First-principles data

At the DD-PBE0 on HSE06 geometries level, the fluorine–strontium complex (FO–SrLa) in hexagonal La2O3 (charge +1, spin 1/2, on the O site with 6 La at a mean 2.73 Å, about C1 symmetry, nucleus: La with 7 O at 2.29 to 2.82 Å, 2.82 Å from the atom with the most spin) (remark: a lower, rearranged state exists; the isotropic part lacks core polarization) shows a ¹³⁹La isotropic hyperfine coupling constant of -23.9 MHz and an anisotropic ¹³⁹La hyperfine coupling constant b (A∥ = a + 2b) of 7.30 MHz.